DFT results

Heusler HfAu2In, Cd substituting for In, on 1 of 8 sublattice sites | optB88-vdW | electronic density of states near the Fermi level (within about 0.4 eV) 0.306 states/eV per atom
D019 Mn3Ga | r2SCAN+rVV10 (remark: not the ground state) | electronic density of states near the Fermi level (within about 0.4 eV) 0.745 states/eV per atom | spin polarisation in the vicinity of the Fermi level -50.48 % | largest on-site spin moment 3.613 Bohr magnetons; vs measured: ordered moment = 2.4 μB (D0_19, for Mn)
HfTa2TiSe8, Br substituting for Se (site 1 of 8) in a sheet, on 1 of 32 sublattice sites | DFT-PBEsol | electronic density of states near the Fermi level (within about 0.4 eV) 0.357 states/eV per atom
YNi4Cu8 (C2/m, monoclinic), neutral Ni-on-Cu antisite (14-fold site), cell size N_atoms = 26 | OFR2 | electronic density of states near the Fermi level (within about 0.4 eV) 0.677 states/eV per atom
Pt13Ag3 (P-6m2), Au substituting for Pt (next to 2 Ag and 10 Pt), 1 in 26 | DFT (LDA) | electronic density of states near the Fermi level (within about 0.4 eV) 1.071 states/eV per atom
BaSr3Pd (I4mm, tetragonal), neutral Sr vacancy defect (9-fold site), cell size N_atoms = 25 | DFT-PBEsol | electronic density of states near the Fermi level (within about 0.4 eV) 0.808 states/eV per atom
CaFePN (P4/nmm) | hybrid DFT (HSE06) | electronic density of states near the Fermi level (within about 0.4 eV) 0.222 states/eV per atom
CaMnFeSi2 (I-4m2, tetragonal) | PBEsol+SOC | electronic density of states near the Fermi level (within about 0.4 eV) 0.616 states/eV per atom | largest on-site spin moment 2.139 Bohr magnetons | magnitude of the largest atomic orbital magnetic moment 0.060 Bohr magnetons
CrAu12In3 (P4/mmm, tetragonal), neutral Au vacancy defect (site 4 of 5), cell size N_atoms = 32 | DFT-PBEsol | electronic density of states near the Fermi level (within about 0.4 eV) 0.389 states/eV per atom | spin polarisation in the vicinity of the Fermi level 3.04 % | net spin magnetization integrated over the cell 8.489 Bohr magnetons | largest on-site spin moment 3.765 Bohr magnetons
ordered CaMg1.5Zn0.5 (R-3m, rhombohedral) | BEEF-vdW | electronic density of states near the Fermi level (within about 0.4 eV) 0.660 states/eV per atom
Heusler VNi2Al, Sn substituting for Al, on 1 of 8 sublattice sites | DFT (r2SCAN) | electronic density of states near the Fermi level (within about 0.4 eV) 0.899 states/eV per atom
RhNi3Al4 (P4/mmm, tetragonal), Pd substituting for Rh, on 1 of 4 sublattice sites | hybrid DFT (HSE06) | electronic density of states near the Fermi level (within about 0.4 eV) 0.303 states/eV per atom
Zr3PdZn8 (Cm, monoclinic), neutral Zr vacancy defect (next to 3 Pd, 12 Zn and 1 Zr), cell size N_atoms = 36 | r2SCAN+SOC | electronic density of states near the Fermi level (within about 0.4 eV) 0.575 states/eV per atom
ScTi3Co8 (R3m, rhombohedral) | SOGGA | electronic density of states near the Fermi level (within about 0.4 eV) 1.365 states/eV per atom
Ba2Au3Cu (Fmmm, orthorhombic), neutral Cu-on-Au antisite (site 1 of 2), cell size N_atoms = 36 | BEEF-vdW | electronic density of states near the Fermi level (within about 0.4 eV) 0.396 states/eV per atom
AuCu (Pmma, orthorhombic), neutral Cu vacancy defect, cell size N_atoms = 32 | DFT-PBEsol | electronic density of states near the Fermi level (within about 0.4 eV) 0.282 states/eV per atom